Calculated properties

a free-standing (1̄11) slab of monoclinic (P21/c) HfO₂ with 5 cation layers (with 1 adsorbed H₂O per face in a 44 Å² surface unit cell) was studied in r²SCAN+rVV10 (remark: not checked against measurements), where its cation layer 1–2 spacing (surface layer = 1, avg. of both sides) equals 3.137 angstrom and its cation layer 2–3 spacing (surface layer = 1, avg. of both sides) equals 3.139 angstrom.
Within r²SCAN+rVV10, a free-standing (101) slab of polar orthorhombic (Pca21) ZrO₂ with 8 cation layers (polar axis c, in-plane lattice relaxed, with areas as cut, with 1 × (OH⁻ added on the positive face and H⁺ added on the negative face) per 37 Å² cell) (remark: not checked against measurements) is found to have a vertical distance from cation layer 1 to cation layer 2, counted from the surface with positive bound charge of 1.668 angstrom, a vertical distance from cation layer 2 to cation layer 3, counted from the surface with positive bound charge of 1.849 angstrom, a vertical distance from cation layer 3 to cation layer 4, counted from the surface with positive bound charge of 1.835 angstrom, a vertical distance from cation layer 4 to cation layer 5, counted from the surface with positive bound charge of 1.860 angstrom, a vertical distance from cation layer 5 to cation layer 6, counted from the surface with positive bound charge of 1.810 angstrom and a vertical distance from cation layer 6 to cation layer 7, counted from the surface with positive bound charge of 1.946 angstrom.
a freestanding Hf₀.₅Zr₀.₅O₂ membrane with (112) faces and 8 cation layers, derived from the tetragonal P42/nmc polymorph (indexed on a 3.6 × 3.6 × 5.2 Å cell, Hf and Zr in alternate planes, with 1 × (3 O replaced by 2 N) on each face per 37 Å² cell) was studied in r²SCAN+rVV10 (remark: not checked against measurements; it may have no barrier to the lower form; only metastable), where its interplanar spacing of cation planes 1 and 2, indexed from the surface with the higher vacuum energy level equals 1.411 angstrom, its interplanar spacing of cation planes 2 and 3, indexed from the surface with the higher vacuum energy level equals 1.975 angstrom, its interplanar spacing of cation planes 3 and 4, indexed from the surface with the higher vacuum energy level equals 1.797 angstrom, its interplanar spacing of cation planes 4 and 5, indexed from the surface with the higher vacuum energy level equals 1.835 angstrom, its interplanar spacing of cation planes 5 and 6, indexed from the surface with the higher vacuum energy level equals 1.792 angstrom and its interplanar spacing of cation planes 6 and 7, indexed from the surface with the higher vacuum energy level equals 1.955 angstrom.
a substrate-free SnO₂ film (tetragonal rutile, P42/mnm) with (110) orientation and 4 layers of cations (clean surface) was studied in r²SCAN+rVV10 (remark: not checked against measurements), where its cation layer 1–2 spacing (surface layer = 1, avg. of both sides) equals 3.399 angstrom and its cation layer 2–3 spacing (surface layer = 1, avg. of both sides) equals 3.353 angstrom.
free-standing Al₂O₃(100) (θ parent phase, C2/m, thickness of 2 cation layers) (indexed with a = 11.8 Å, b = 2.9 Å, c = 5.6 Å, no adsorbates) was studied in r²SCAN+rVV10 (remark: not checked against measurements), where its cation layer 1–2 spacing (surface layer = 1, avg. of both sides) equals 2.828 angstrom.
a freestanding (001)-oriented brookite (Pbca) TiO₂ film 6 cation layers thick (hkl in the 9.2 × 5.4 × 5.1 Å cell setting, 2 HCl/50 Å² adsorbed on each face) was studied in r²SCAN+rVV10 (remark: not checked against measurements), where its cation layer 1–2 spacing (surface layer = 1, avg. of both sides) equals 2.542 angstrom, its cation layer 2–3 spacing (surface layer = 1, avg. of both sides) equals 2.572 angstrom and its cation layer 3–4 spacing (surface layer = 1, avg. of both sides) equals 2.560 angstrom.